At the HSE06 level, MgHg$_2$ZnTe$_4$ (space group #115) (+1% uniaxial deformation along [001]) shows a theoretical band gap of 1.10 eV.

According to DD-r2SCANH, C$_{10}$H$_{10}$O$_4$Te$_2$ (space group #2) has a theoretical band gap of 4.58 eV.